Simulation summary

- CsIrF₆ [#166]: r²SCAN formation energy -2.12 eV per atom
- NaBaCdAs [#129]: GGA-PBEsol formation energy -0.42 eV per atom
- C₁₃H₆S₁₂ [#2]: TM (remark: doubtful: it includes the strain energy of another functional's geometry) formation energy 0.17 eV per atom
- SrCaAu₂Al₂ [#164]: PET-OMat-S (machine-learned potential) formation energy -0.63 eV per atom
- AlBiTe [#62]: GGA-PBEsol (remark: doubtful: it relaxed to a cell whose proportions differ from the given one's by over 8%) formation energy -0.20 eV per atom
- La₂Ir₄Si₄ON [#123]: MS1 (remark: doubtful: it includes the strain energy of another functional's geometry) formation energy -1.21 eV per atom
- Au2In2Sn [P3m1]: LDA (remark: doubtful: it includes the strain energy of another functional's geometry) formation energy 0.01 eV per atom
- CrRePt₆ [#123]: GGA-PBEsol formation energy -0.08 eV per atom
- ZrCo2SiGe [I4mm]: TM (remark: doubtful: it includes the strain energy of another functional's geometry) formation energy -0.75 eV per atom
- TaW₃S₈ [#187]: vdW-DF-C09 (remark: doubtful: it includes the strain energy of another functional's geometry) formation energy -1.14 eV per atom
- Y₂FeC₂ [#12]: MS-PBEl (remark: doubtful: it includes the strain energy of another functional's geometry) formation energy -0.29 eV per atom
- Sc₂Rh₆B [#225]: HSE06 (remark: doubtful: it includes the strain energy of another functional's geometry) formation energy -0.96 eV per atom